Calculated properties

orthorhombic Al$_2$Mo$_3$O$_{12}$ (space group No. 60), neutral V$_{Mo}$ defect
functional: r²SCAN+U
vacancy-induced change in total magnetic moment: 0.00 Bohr magnetons

triclinic Li$_3$MnNb$_4$O$_{12}$ (space group No. 1), neutral V$_{O}$ defect
functional: DFT-r2SCAN
vacancy-induced change in total magnetic moment: -0.57 Bohr magnetons

monoclinic AgCdInS$_3$ (space group No. 8), neutral V$_{Ag}$ defect
functional: r²SCAN+rVV10
vacancy-induced change in total magnetic moment: 0.00 Bohr magnetons

monoclinic Y$_2$MnFeO$_6$ (space group No. 14), neutral V$_{Mn}$ defect
functional: r²SCAN+U
vacancy-induced change in total magnetic moment: 7 Bohr magnetons

rhombohedral Na$_2$SiTeO$_6$ (space group No. 146), neutral V$_{O}$ defect
functional: DFT-HSE06
vacancy-induced change in total magnetic moment: 0.00 Bohr magnetons

ZnBeTe2 (space group P-4m2), neutral Zn vacancy
functional: r²SCAN+rVV10
vacancy-induced change in total magnetic moment: 0.00 Bohr magnetons

monoclinic Y$_2$O$_2$(O$_2$) (space group No. 12), neutral V$_{Y}$ defect
functional: DFT-r2SCAN
vacancy-induced change in total magnetic moment: 3 Bohr magnetons

monoclinic Ir$_3$Si$_5$ (space group No. 14), neutral V$_{Ir}$ defect
functional: DFT-r2SCAN
vacancy-induced change in total magnetic moment: 0.00 Bohr magnetons